Crystal	Space group	Case	Theory	Remark	Result
FeCo3Ge	Cmcm	-	r²SCAN+rVV10	-	compression modulus 199 GPa
Sc4NiRh	I422	(321) surface plane	DFT (r2SCAN)	-	surface formation energy 1.4 J/m²
CeSc2S4	Cmcm	-	DFT (r2SCAN)	the magnetic order is undecided	largest atomic magnetic moment 1.07 μ_B; saturation magnetic polarisation Js 0.10 T; abs((N_↑ − N_↓)/(N_↑ + N_↓)) at EF 54 %
ZrCu4In	F-43m	-	r²SCAN+rVV10	-	shear modulus of elasticity 46 GPa; Young modulus 124 GPa